Compound; Space group; Case; Method; Energy of substitution [eV]
Ag5 Al3; P-4m2; Si_Al center (next to 8 Ag and 4 Al), site fraction 1/12; r2SCAN meta-GGA; 1.05